Calculated properties

At the ωB97M(2)//PBE0-D3(BJ) level, the gas-phase reaction NbBr4 → NbBr3 + Br (remark: not checked against measurements) shows a reaction enthalpy at 298 K of 340.8 kJ/mol.
At the r²SCAN level, Si(N) in β-Si₃N₄ (P6₃/m) (ground-state structure at each charge state q) (remark: not checked against measurements) shows a lowest principal value of the elastic dipole (positive if it expands the crystal) (charge +1, Fermi level at the valence band top) of 3.6 eV, a middle principal value of the elastic dipole (positive if it expands the crystal) (charge +1, Fermi level at the valence band top) of 34.2 eV and a highest principal value of the elastic dipole (positive if it expands the crystal) (charge +1, Fermi level at the valence band top) of 34.2 eV.
According to PBEsol (partly with r2SCAN force constants) + T-matrix and Boltzmann transport, Fe(Sn) in rutile SnO₂ (defect conc. 1E20/cm3, q = +1, 3 unpaired e⁻, directional avg., excl. free-carrier scattering) (remark: the same calculation in r2SCAN missed its lab check on dopants that give free carriers; the defect's scattering is probably a little low; leaves out scattering by the defect's spin or reorientation; the change in the bonds probably reaches beyond the atoms calculated; sensitive to a small gap between the defect's levels) has a lattice thermal conductivity at 300 K (with only the defect's force-constant change) of 31.6 W/(m K).
At the PBEsol + Boltzmann transport with a constant mean free path level, tetragonal lanthanum niobium nitride (La₃Nb₂N₆) (I4/mmm) (r2SCAN-relaxed structure) (remark: not checked against measurements) shows a transverse orbital magnetoresistance Δρ/ρ (averaged over three axes, with field times mean free path at 100 T nm) of 1.3 %, a transverse orbital magnetoresistance Δρ/ρ (averaged over three axes, with field times mean free path at 1000 T nm) of 39 %, a longitudinal orbital magnetoresistance Δρ/ρ (averaged over three axes, with field times mean free path at 100 T nm) of 0.69 % and a longitudinal orbital magnetoresistance Δρ/ρ (averaged over three axes, with field times mean free path at 1000 T nm) of 9.4 %.